Computed values

crystal; symmetry; theory; heat of formation [eV/atom]; expt.
Cs2NiAs2 (cesium nickel arsenide); Cmcm; r²SCAN+rVV10; -0.56; -
TbRh2Si2 (terbium rhodium silicide); I4/mmm; r²SCAN; -1.20; -
Ca3Al3N5 (calcium aluminum nitride); P-1; HSE; -1.24; -
Y4GaN3; P63/mmc; r²SCAN; -1.58; -
Cd4Te2SeS; I-4; r²SCAN+rVV10; -0.62; -
Hf2MnIr; Fm-3m; GGA-PBEsol; -0.60; -
Ce2(CN2)NCl; Cmmm; r²SCAN; -1.55; -
SrCaMgSi2O7; P21; r²SCAN; -3.23; -
Ta-W compound Ta4W3; I4/mmm; r²SCAN; -0.07; -
cubic trivanadium silicide; -; r²SCAN; -0.51; formation enthalpy -150.62 kJ/mol (298 K)
Sc4Bi3Se (scandium bismuth selenide); Cmmm; r²SCAN; -1.05; -
Cu-Sn compound Cu3Sn; P63/mmc; r²SCAN; 0.03; Cu3Sn (ε): formation enthalpy -31 kJ/mol (298 K)